First-principles data

formula  space group  system  functional  remark  formation energy [eV]
cubic Na16Ba6N  Im-3m, cubic  neutral H interstitial, 46-atom cell, from the pure elements  SG4  doubtful: it includes the strain energy of another functional's geometry  -0.69
CoCu5Al4  C2/m  neutral Co-on-Cu antisite (next to 5 Al, 2 Co and 4 Cu), 30-atom cell, from the pure elements  MACE-MPA-0 (machine-learned potential)  -  -0.20
cubic Ni2B (dinickel boride)  Fm-3m, cubic  neutral Ni-site vacancy, 24-atom cell, B-rich  PET-OMAD-S (machine-learned potential)  -  1.34
tetragonal MoPd6Zn  P4/mmm, tetragonal  neutral Mo-on-Zn antisite defect, 32-atom cell, from the pure elements  PET-OMat-S (machine-learned potential)  -  1.95
monoclinic GeBi4S7  Cm, monoclinic  neutral Bi-site vacancy (site 4 of 4), 36-atom cell, from the pure elements  r2SCAN+rVV10  -  1.48
tetragonal ZrTiPd2Cu2Al2  P-4m2, tetragonal  neutral Cu-on-Ti antisite defect, 32-atom cell, from the pure elements  r2SCAN+D3(BJ)  doubtful: it includes the strain energy of another functional's geometry  1.72
tetragonal In5NP4  I-4, tetragonal  neutral In-on-P antisite defect, 30-atom cell, from the pure elements  PBEsol  -  2.47
Cd2Zn3S3Se2  Cm  neutral S vacancy (next to 4 Zn), 30-atom cell, from the pure elements  HSE06  -  3.95
trigonal Sr3Mn2FeO9  P3m1, trigonal  neutral Mn-on-Sr antisite defect (site 3 of 3), 45-atom cell, from the pure elements  TM  doubtful: it includes the strain energy of another functional's geometry  5.02
rhombohedral Y8PTe4Se3  R-3m, rhombohedral  neutral He interstitial, 32-atom cell, from the pure elements  HSE06  doubtful: it includes the strain energy of another functional's geometry  1.67
orthorhombic RhAuCu14  Amm2, orthorhombic  neutral Cu-site vacancy (site 7 of 7), 48-atom cell, from the pure elements  r2SCAN  -  1.14
tetragonal Sc5PtNi4  P4/mmm, tetragonal  neutral Pt-on-Sc antisite defect (site 2 of 3), 40-atom cell, from the pure elements  SCAN+rVV10  doubtful: it includes the strain energy of another functional's geometry  0.07
rhombohedral MnNi2Al4  R-3m, rhombohedral  neutral Mn-site vacancy, 28-atom cell, from the pure elements  MS-PBEl  doubtful: it includes the strain energy of another functional's geometry  0.36
cubic MgHfRhGa  F-43m, cubic  neutral H interstitial, 32-atom cell, from the pure elements  PET-OMAD-S (machine-learned potential)  -  -0.03
monoclinic Rb2Cd2OSe2  C2/m, monoclinic  neutral Rb-site vacancy, 28-atom cell, from the pure elements  GAM  doubtful: it includes the strain energy of another functional's geometry  2.67
monoclinic AsNbO4  Pc, monoclinic  neutral O-site vacancy (site 1 of 4), 24-atom cell, from the pure elements  PBEsol  -  4.14
Ga8PAs7  Pmm2  neutral Ga vacancy (site 5 of 5), 32-atom cell, from the pure elements  HSE06  doubtful: it includes the strain energy of another functional's geometry  4.59
orthorhombic Hf6Zr2CN7  Pmmm, orthorhombic  neutral Zr-site vacancy (next to 2 C and 4 N), 32-atom cell, from the pure elements  PBEsol  -  4.21
SrCa2Ag9  C2/m  neutral Ca interstitial, 36-atom cell, from the pure elements  HSE06  doubtful: it includes the strain energy of another functional's geometry  2.32
tetragonal Hf3Ru2Ir  P4/mmm, tetragonal  neutral Hf-site vacancy (next to 8 Ru), 24-atom cell, from the pure elements  HSE06  doubtful: it includes the strain energy of another functional's geometry  3.31
tetragonal In4PAsSb2  I-42m, tetragonal  neutral As-on-Sb antisite defect, 32-atom cell, from the pure elements  PET-OMat-S+D3(BJ) (machine-learned potential)  -  -0.30
monoclinic LaAgGeTe3  P2_1/m, monoclinic  neutral Te-site vacancy (next to 1 Ag, 2 Ge and 3 La), 24-atom cell, from the pure elements  optB88-vdW  doubtful: it includes the strain energy of another functional's geometry  2.29
Ta2NbV2N5  P3m1  neutral Nb-on-Ta antisite (site 2 of 2), 40-atom cell, from the pure elements  PET-OMat-S (machine-learned potential)  -  0.14
monoclinic Ga4Al2N5P  Cm, monoclinic  neutral N-site vacancy (site 3 of 5), 36-atom cell, from the pure elements  r2SCAN+D4  -  4.44